Formula; Case; Functional; Remark; ⟨A_iso(¹¹⁵In)⟩ over 6 sites where that is In [MHz]; ¹¹⁵In isotropic hyperfine constant A_iso (lowest of the 6 sites at which that atom is In) [MHz]; Highest ¹¹⁵In Fermi contact hyperfine coupling over 6 sites where the metal in question is In [MHz]; 1σ of the ¹¹⁵In Fermi-contact hyperfine coupling across 6 sites where that is In [MHz]
amorphous In-Ga-Zn-O (In:Ga:Zn = 10:1:1); "metal with the most spin at an O vacancy holding one H (charge 0; with one electron trapped on metals)"; HSE06 on r2SCAN geometries; "not checked against measurements; a learned potential made the glass; this method's Ga and In couplings were 30 to 70% too small in two measured radicals; the isotropic part lacks core polarization; such forms are almost never the stable ones; most sites may ionize in a larger cell; some sites have a separate and much higher structure than the next lower charge's"; 4797; 1806; 6979; 2010